Computed values

Cs5Li3Al6TiF30 (Cm, No. 8) | DFT-r2SCAN | energy above the lowest-energy combination of other phases: 16 meV per atom
AuCAs (Pm, No. 6) | r2SCAN+rVV10 | energy above the lowest-energy combination of other phases: 45 meV per atom | electronic DOS g(EF): 0.16 per eV per atom
Na4(OCN)I3 (Pnma, No. 62) | DFT-r2SCAN | energy above the lowest-energy combination of other phases: 62 meV per atom
InMo(BO3)2 (C2/c, No. 15) | DFT-r2SCAN | energy above the lowest-energy combination of other phases: 31 meV per atom
V12Fe5B2 (Cmmm) | DFT-r2SCAN | energy above the lowest-energy combination of other phases: 30 meV per atom | electronic DOS g(EF): 0.57 per eV per atom
Zr3Os3Si2B (P-62m, No. 189) | DFT-r2SCAN (remark: with spin-orbit coupling) | energy above the lowest-energy combination of other phases: 45 meV per atom
YNiRuIrPdZn (Cm, No. 8) | DFT-r2SCAN | energy above the lowest-energy combination of other phases: 75 meV per atom | cohesion energy: 5.10 eV/atom | electronic DOS g(EF): 0.58 per eV per atom
MgHf3Mo (P3) | DFT-r2SCAN | energy above the lowest-energy combination of other phases: 36 meV per atom | cohesion energy: 5.30 eV/atom | electronic DOS g(EF): 0.57 per eV per atom